Computed values

| formula | space group | functional | ΔEf [eV per atom] |
|---|---|---|---|
| Nb2MoO6 | P21/c, monoclinic | r2SCAN+rVV10 | -2.61 |
| Ti4RuAg | P4/mmm | r2SCAN | -0.29 |